Simulation summary

With PBE0@PBE, we obtain for the neutral S vacancy (V_S) in a sheet of ordered GeS₀.₅Se₀.₅ (32-atom cell) an electron affinity (EA) of 3.2 eV. Experimentally, HfO2 (phase not stated) has an electron affinity of 2.5 eV. Calculations on t-HfO₂(100) (10.8 Å film) with optB88-vdW yield an electron affinity (EA) of 2.3 eV. With WC, we obtain for the (010) surface of SnPbSTe (Cm) (8.8 Å film) an electron affinity (EA) of 3.7 eV. With PBE, we obtain for an atomically thin sheet of ordered Hf₀.₇₅Zr₀.₂₅S₀.₂₅Se₁.₇₅ (No. 8) (2 layers) an electron affinity (EA) of 5.2 eV. With PBEsol, we obtain for the (100) surface of InGaAlAs3 (Imm2) (8.2 Å film) an electron affinity (EA) of 4.1 eV. With r2SCAN+D3(BJ)-ATM, we obtain for NbO₅Ta(010) (No. 11) (7.7 Å film) an electron affinity (EA) of 3.8 eV. Calculations on ordered Sc₀.₈Ga₀.₂N(110) (No. 12) (8.9 Å film) with PBEsol yield an electron affinity (EA) of 2.7 eV. Calculations on ordered PbS₀.₈Se₀.₂(100) (No. 12) (18.5 Å film) with LDA yield an electron affinity (EA) of 4.2 eV. With PBEsol, we obtain for ordered Sn₂.₅Ge₀.₅C₂(11-20) (No. 160) (7.5 Å film) an electron affinity (EA) of 4.2 eV. With PBE, we obtain for ordered Hf₀.₅Zr₀.₅O₂(010) (No. 11) (3.6 Å film) an electron affinity (EA) of 2.3 eV. With PBE+D3, we obtain for a sheet of SnSSe (Pm) (1 layer) an electron affinity (EA) of 5.4 eV. In the lab, BN (cubic, F-43m) shows an electron affinity of -0.3 eV. Calculations on an atomically thin sheet of r-BN (No. 160) (2 layers) with vdW-DF2 (remark: doubtful) yield an electron affinity (EA) of 1.5 eV. In the lab, MgO (Fm-3m) shows an electron affinity of 0.85 eV. With LDA, we obtain for MgO(001) (17.0 Å film) an electron affinity (EA) of 1.7 eV. Calculations on a sheet of AlNbAs2Br2 (Pm) (2 layers) with optB88-vdW (remark: doubtful) yield an electron affinity (EA) of 5.3 eV. Calculations on a (11-20) thin film of AsGa₂N (about 7 Å thick (on the ordered crystal's own axes), with P for the outermost As) with rev-vdW-DF2 yield an electron affinity (EA) of 4.7 eV. With PBEsol, we obtain for a sheet of Sb4S3SeTe2 (remark: doubtful) an electron affinity (EA) of 4.6 eV. Calculations on CuPt-ordered Ga₀.₅Al₀.₅As(11-20) (8.0 Å film) with r2SCAN+rVV10 yield an electron affinity (EA) of 4.1 eV. Calculations on the (010) surface of In2ScAlN4 (Cm) (8.6 Å film) with PBE yield an electron affinity (EA) of 3.8 eV. Calculations on the (11-20) surface of GaAlN2 (P3m1) (6.3 Å film) with PBE+D3 yield an electron affinity (EA) of 3.6 eV. Calculations on an atomically thin sheet of Bi₃SbSe₆ with TPSS (remark: doubtful) yield an electron affinity (EA) of 5.0 eV. With PBE+D3(BJ), we obtain for an atomically thin sheet of ordered In₀.₂₅Ga₀.₇₅Se (remark: doubtful) an electron affinity (EA) of 4.0 eV. With PBEsol+D3, we obtain for the (10-10) surface of 2H-SiC (P63mc) (10.7 Å film, hydrogen-capped) an electron affinity (EA) of 2.3 eV. With PBEsol, we obtain for GaLiSe₂(110) (No. 122) (8.3 Å film) an electron affinity (EA) of 3.7 eV. Calculations on a sheet of HfZrS4 (C2/m) (2 layers) with r2SCAN+D3(BJ) yield an electron affinity (EA) of 5.2 eV. Calculations on an atomically thin sheet of ordered Bi₂Te₁.₅S₁.₅ with PBE0@PBE yield an electron affinity (EA) of 4.6 eV. With LDA, we obtain for an atomically thin sheet of ordered W₀.₅Mo₀.₅S₁.₅Se₀.₅ (No. 8) (2 layers) (remark: doubtful) an electron affinity (EA) of 3.9 eV. With LDA, we obtain for an atomically thin sheet of PtSe₂ an electron affinity (EA) of 4.7 eV. With revPBE+D3(BJ), we obtain for phenacite-type Ge₃N₄(0001) (7.7 Å film) an electron affinity (EA) of 5.0 eV. In the lab, CdS (P63mc) shows an electron affinity of 4.5 eV (n-type). Calculations on wurtzite CdS(11-20) (8.4 Å film) with LDA yield an electron affinity (EA) of 4.3 eV. Calculations on an atomically thin sheet of ordered Sn₀.₅Ge₀.₅Se₂ with PBEsol yield an electron affinity (EA) of 5.5 eV. With optB86b-vdW, we obtain for an atomically thin sheet of S₄SnZr (No. 10) (2 layers) an electron affinity (EA) of 6.5 eV. With HSE06@PBE, we obtain for BCa₃N₃(110) (No. 123) (5.1 Å film) an electron affinity (EA) of 1.8 eV.